We ran rev-vdW-DF2//r2SCAN+rVV10 on the reaction O-AlMe(OiPr)* + H → O-AlMe(OCMe2)* + H2 (hydrogen abstraction by a radical; following O-H* + AlMe2(OiPr) → O-AlMe(OiPr)* + CH4; the grafted Al is bonded to one O and one OH of the surface) on α-cristobalite SiO2(101) with 4.9 single silanols per nm² (1.63 nm² cell) (remark: not checked against measurements) and found that its binding energy before reaction (negative if bound) is -0.11 eV, its reaction energy after desorption of the gaseous product, relative to the separated reactants is -0.59 eV, its energy of the adsorbed products relative to the separated reactants, before desorption is -0.66 eV and its desorption energy E_des (gaseous product) is 0.07 eV. We ran PBEsol on the Σ7 (111) twist grain boundary in diamond-cubic Si (remark: from thin grains and few k-points, so it can be tenths of an eV off; may depend on the cell's size) and found that its EHO − E_VBM(bulk) is 0.03 eV and its lowest unoccupied level relative to the bulk CBM is 0.21 eV. We ran r2SCAN with semicore states on an In atom (bonded to 5 O at 2.10 to 2.22 Å) in amorphous 10:1:1 indium-gallium-zinc oxide (defect-free, quenched sample 1) (remark: such values missed their lab check, which had only other elements; a learned potential made the glass) and found that its C_Q(¹¹⁵In) is -135 MHz. We ran HSE06 on r2SCAN geometries on a Zn atom (neighbours O at 1.94, 1.97, 2.00, 2.23 and 2.45 Å; nearest metal Zn at 2.82 Å; 5.32 Å from the defect) at an O vacancy holding one H (charge 0; as H on metal; the missing O was bonded to 1 In, 1 Ga and 2 Zn; nearest metals Ga at 1.8 Å, Zn at 2.3 Å, In at 2.5 Å, Zn at 2.5 Å and Ga at 3.4 Å) in amorphous In-Ga-Zn oxide (In:Ga:Zn = 1:1:2) (remark: a learned potential made the glass; this form is never the stable one in HSE06) and found that its l = 0 component of the spin population in the atom's PAW augmentation sphere is 0.002 electrons, its on-site p spin magnetisation within the PAW radius is 0.003 electrons and its d-orbital spin population in the atom's PAW sphere is 0.002 electrons. We ran r²SCAN on amorphous indium zinc oxide (In:Zn = 1:2 in atomic ratio) with interstitial oxygen (charge 0, as a peroxide ion, with O bonded to Zn at 2.04 Å, Zn at 2.05 Å, Zn at 2.11 Å, and O bonded to Zn at 2.01 Å, Zn at 2.02 Å) (remark: a learned potential made the glass) and found that its d_O–O is 1.494 Å, its ω_max of the defect (harmonic, host fixed) is 858 cm-1 and its mean Bader charge on those oxygen atoms is -0.70 e. When BiCu (Pmma, #51) (r2SCAN structure, axes b < a < c) is calculated with LAK + Boltzmann transport with a constant mean free path (remark: not checked against measurements; without dispersion, so weakly bound layers or chains may lie too far apart), the Δρ⊥/ρ0 (orbital, averaged over three axes, Bλ = 100 T·nm) is 3.8 %, the Δρ⊥/ρ0 (orbital, averaged over three axes, Bλ = 1000 T·nm) is 71 %, the three-axis-averaged longitudinal orbital magnetoresistance at Bλ = 100 T·nm is 1.7 % and the three-axis-averaged longitudinal orbital magnetoresistance at Bλ = 1000 T·nm is 22 %. We ran r2SCAN on r2SCAN+rVV10 geometries on an N atom (in C6H17HfN2O; bonded to 2 C and Hf; one of 2 alike) of the adsorbed product of the step O-Hf(NEtMe)3* + H2O → O-Hf(NEtMe)2(OH)* + HNEtMe (earlier: Hf(NEtMe)4 binds at O-H and loses NEtMe as HNEtMe) on hydroxylated (0001) surface of α-Al2O3 with a bridging OH density of 15.3 nm⁻² (coverage 0.73 per nm²) (remark: the product may have lower forms) and found that its ground-state Bader charge of N is -1.29 e, its Bader atomic charge q(N) in the core-hole final state, hole charge counted is -1.20 e and its core-hole-induced increase in the adsorbate's Bader electron count (overestimates CT) is 0.15. We ran r2SCAN-D4//ωB97X-D3(BJ) on gaseous AuI2 (name: gold diiodide) (remark: not checked against measurements) and found that its ionisation energy (vertical) is 8.75 eV. We ran LAK on r2SCAN geometries on an O atom (bonded to 1 In and 2 Ga; 2.62 Å from the defect) at an O vacancy holding one H (charge -1; as H on metal; the missing O was bonded to 2 In and 2 Ga; nearest metals In at 1.5 Å, Zn at 1.7 Å, In at 2.3 Å, Ga at 2.8 Å and Ga at 3.7 Å) in amorphous 4:2:3 indium-gallium-zinc oxide (remark: such values missed their lab check; a learned potential made the glass; metals trap two of the electrons, and in HSE06 such forms are almost never as stable as charge +1; the sign means little, as η is near 1) and found that its ¹⁷O quadrupolar coupling constant C_Q is -3.88 MHz. When fluorinated ZnO(10-10) (wurtzite, rearranged, with F) following O → 2 F substitution at 0.7 sites/nm² (1.34 nm² cell) is calculated with RPBE//r2SCAN+rVV10 (remark: a rebuilt layer, which a real surface needn't reach), the change in vacuum level on surface modification, aligned to the potential in the slab interior is -0.16 eV. When the reaction Sn(NMe2)* + 3 F* → Sn vacancy + SnF3(NMe2)(g) at a top Sn atom (originally bonded to 6 F) on SnF4 (001) surface (1.65 nm² cell) is calculated with r2SCAN+rVV10 (remark: not checked against measurements), the energy to desorb the etch product is 4.88 eV. We ran r²SCAN on polar orthorhombic (Pca21) HfO2 with Be on 3.12% of the cation sites and compensating vacancies on 1.56% of the O sites ((001) film at +2% biaxial strain, one quasi-random Hf31BeO63 cell, single domain, axis 1 the long one and 3 along the polarization as counted from fluorite) (remark: not checked against measurements) and found that its substrate-clamped piezoelectric constant d33,f in the out-of-plane direction is -7.60 pm/V. When MoO(C2H5)Cl3* dissociation into MoOCl3* and C2H5* on Mo(110) is calculated with rev-vdW-DF2 (remark: this method puts whole depositions too far uphill), the ΔEr (each adsorbed species calculated separately) is -1.20 eV. We ran DD-PBE0 on an O vacancy occupied by two H in amorphous Ga-Zn oxide with Ga:Zn = 1:5 (remark: a learned potential made the glass; not checked against measurements) and found that its site-to-site variation (standard deviation) of the lowest single-step migration energy, H moving among metals at charge 0 is 0.42 eV, its s.d. among sites of the barrier for the easiest single hop taking two metal-bound hydrogen atoms to one metal-bound hydrogen atom and an OH group (defect charge 0) is 0.43 eV and its H2 formation barrier standard deviation over sites (lowest single hop from two metal-bound H, defect charge 0) is 0.47 eV. When a Ga atom (neighbours O at 1.83, 1.84 and 1.91 Å; H at 1.57 Å; nearest metal Ga at 2.98 Å; 1.57 Å from the defect) at an O vacancy holding one H (charge -1; as H on metal; the missing O was bonded to 2 In and 1 Ga; nearest metals In at 1.7 Å, In at 1.8 Å, In at 2.1 Å, In at 3.0 Å and In at 3.6 Å) in amorphous In-Ga-Zn oxide (In:Ga:Zn = 4:1:1) is calculated with r2SCAN ΔSCF (remark: not checked against measurements; a learned potential made the glass; it may ionize in a larger cell; metals trap two of the electrons, and in HSE06 such forms are almost never as stable as charge +1; without the cell's charged background, about 0.2 eV higher per unit of positive charge), the core-electron binding energy shift ΔCEBE of Ga 2p from the Ga mean in the defect-free film is -0.25 eV. We ran PBE0-D3(BJ) on the gas-phase reaction Ni(iPrCp)2 → Ni(iPrCp) + iPrCp (remark: not checked against measurements) and found that its DH_298 (bond dissociation enthalpy) is 346.1 kJ mol⁻¹ and its reaction entropy at 298 K and 1 bar is 212 J/(mol K). When a Co atom (in C6H5CoO; bonded to 6 C, and to 2 Rh of the surface) of the adsorbed product of the step CoCp(CO)2 → Co(C5H5)(CO)* + CO* on clean Rh(111) (coverage 1.01 per nm²) is calculated with r2SCAN ΔSCF on r2SCAN+rVV10 geometries (remark: not checked against measurements; the product may have lower forms; less sure for a transition metal in a compound), the core-level Co 2p3/2 binding-energy shift (relative to Co bonded to 7 C in gaseous CoCp(CO)2, after adding the adsorbate-free surface's work function) is -2.62 eV, the initial-state part of the Co 2p3/2 shift (relative to Co bonded to 7 C in gaseous CoCp(CO)2, after adding the adsorbate-free surface's work function) is 0.63 eV and the final-state (screening) part of the Co 2p3/2 shift (relative to Co bonded to 7 C in gaseous CoCp(CO)2, after adding the adsorbate-free surface's work function) is -3.25 eV. When Ti interstitial migration in MoN (Pnma, #62) (axes b < c < a) is calculated with PBEsol on r2SCAN geometries (remark: not checked against measurements; the perfect host can distort, which makes this less sure), the migration barrier Em (∥ [100]) is 1.45 eV, the migration energy for three-dimensional diffusion is 2.36 eV and the formation energy of the highest transition state for Ti migration, referenced to bulk Ti is 7.03 eV. When N2 on the (0001) surface of ruthenium is calculated with RPBE//rev-vdW-DF2 (remark: the same calculation in rev-vdW-DF2 missed its lab check), the adsorption energy (negative values indicate binding) is -0.31 eV and the formation energy relative to NH3(g) and H2(g) is 1.30 eV. We ran RPBE//rev-vdW-DF2 on SiH2Cl2(ad) → SiH2Cl(ad) + Cl(ad) on Co/Si-terminated CoSi(100) precovered with 20.5 × 10¹⁴ Co atoms/cm² (1.17 nm² cell) (remark: an adsorbed state may be short-lived; the saddle is mainly another motion than the bond's breaking; further bonds break past the saddle) and found that its reverse activation energy relative to the separately adsorbed products is 2.25 eV. We ran RPBE + a wind-force scattering model on the jump of one solute W atom into a neighboring Au vacancy in Au (Fm-3m) (2.92 Å jump with fractional vector 0, 0.5, 0.5) (remark: the same calculation in r2SCAN missed its lab check; the functionals differ widely; not relaxed in its magnetic state; may depend on the cell's size) and found that its K (= Z*w·ρ, j ∥ jump direction, negative along the electron flow) is -615 μΩ cm. When the gas-phase reaction SeH(OEt) → SeH(OH) + C2H4 is calculated with PBE0-D3(BJ) (remark: not checked against measurements), the reaction enthalpy at 298 K is 79.8 kJ mol⁻¹ and the reaction entropy at 298 K and 1 bar is 153 J/(mol K). We ran RPBE//PBE0-D3(BJ) on the gas-phase reaction Al(N(CH3)2)2(acac) → Al(N(CH3)2)(acac) + N(CH3)2 (acac: acetylacetonate) (remark: not checked against measurements) and found that its reaction enthalpy at 298 K is 301.7 kJ mol⁻¹. We ran optB88-vdW//rev-vdW-DF2 on the reaction Al(CH3CH(CH2)CH3)3Cl* + Ti(N(CH3)2)2Cl* → Ti(CH3CH(CH2)CH3)(N(CH3)2)2Cl* + Al(CH3CH(CH2)CH3)2Cl* on Al-terminated Al3Ti(110) (remark: this method puts whole depositions too far uphill) and found that its ΔEr (each adsorbed species calculated separately) is 0.24 eV. We ran r2SCAN with semicore states on an O atom (bonded to 1 In, 1 Ga and 1 Zn at 1.82 to 2.19 Å) in amorphous 1:1:4 indium-gallium-zinc oxide (defect-free, quenched sample 2) (remark: such values missed their lab check; a learned potential made the glass; the sign means little, as η is near 1) and found that its ¹⁷O quadrupolar coupling constant C_Q is -4.78 MHz. When Ir (Fm-3m) (in shear on (001) along [100], other stresses relaxed) is calculated with r²SCAN, the interatomic distance of the Ir-Ir neighbours stretched most by the load at 0% strain in shear is 2.718 Å, the interatomic distance of the Ir-Ir neighbours stretched most by the load at 1.4% strain in shear is 2.737 Å, the interatomic distance of the Ir-Ir neighbours stretched most by the load at 3.5% strain in shear is 2.769 Å, the interatomic distance of the Ir-Ir neighbours stretched most by the load at 7% strain in shear is 2.828 Å and the interatomic distance of the Ir-Ir neighbours stretched most by the load at 10.5% strain in shear is 2.894 Å. When HfO2 in the antipolar Pbca structure with a cation-site Ce doping level of 3.12% (stress-free, one quasi-random Hf31CeO64 cell) is calculated with r2SCAN+rVV10, the shortest axis of the pseudocubic unit cell is 5.007 Å, the intermediate pseudocubic lattice parameter is 5.061 Å and the longest pseudocubic lattice parameter is 5.229 Å. We ran rev-vdW-DF2 on an adlayer of atomic Cl on Si-terminated IrSi(011) (axes b < a < c) (1.57 nm² cell) (remark: not checked against measurements; the surface itself rearranges) and found that its mean reaction energy per adsorbate for forming the adlayer from Cl2(g), at 11.4 nm⁻² is -1.47 eV. We ran LDA on monoclinic (P21/c) HfO2 with Ta on 12.5% of the cation sites and compensating vacancies on 3.12% of the cation sites (stress-free, one quasi-random Hf27Ta4O64 cell) (remark: not checked against measurements) and found that its shortest axis of the pseudocubic unit cell is 5.035 Å, its intermediate pseudocubic lattice parameter is 5.128 Å and its longest pseudocubic lattice parameter is 5.197 Å. When the reaction O-[C4H12NSi]* + HfCp(OMe)3 → O-Hf(C5H5)(OMe)2* + [C4H12NSi]OMe (HfCp(OMe)3 = (cyclopentadienyl)trimethoxohafnium) at a full inhibitor layer of bis(dimethylamino)dimethylsilane (bound by SiMe2(NMe2)2 + H* → SiC4H12N* + C2H7N; 1.7 per nm²) on amorphous HfO2 with 6.7 OH per nm² (1.19 nm² cell) is calculated with HSE06-D3(BJ)//r2SCAN+rVV10 (remark: not checked against measurements; one patch of a glass that a learned potential made), the reaction energy from the separated reactants to the adsorbed products is -0.06 eV and the overall energy change of reaction from isolated reactants to isolated products is 0.09 eV. We ran B3LYP-D4/C-PCM on the transition state in the aqueous oxidation of the Si-B bond of SiH2(OH)-BH3⁻ (a cluster model of boron-doped silicon) by HO2⁻ (3 further explicit waters, etchant at 1 mol/L, one-step oxidation; at this point: Si-O forms, B-O forms, Si-B breaks, O-O breaks and H transfer) (remark: continuum solvation is poor at so high a charge) and found that its Si-B bond distance (bond to the leaving group) is 2.090 Å, its imaginary-mode frequency νi (magnitude) is 544 cm-1, its forming Si–O bond distance is 1.836 Å and its angle between the incoming and leaving groups at the reaction center is 81 °. When Si interstitial migration in 2H-AlN (path: the lowest for long-range travel within one plane, charge +4) is calculated with r²SCAN (remark: depends on the cell's size; a rival form or path lies close; not checked against measurements), the minimum eigenvalue of ΔPij = Pij(saddle) − ⟨Pij(ground state)⟩, averaged over orientations, P being the elastic dipole tensor (positive for expansion) is 7.0 eV, the intermediate principal component of the activation elastic dipole, saddle point minus orientation-averaged ground state (positive if it expands the crystal) is 7.9 eV and the largest eigenvalue of ΔPij = Pij(saddle) − ⟨Pij(ground state)⟩ averaged over orientations (positive for lattice expansion) is 16.4 eV.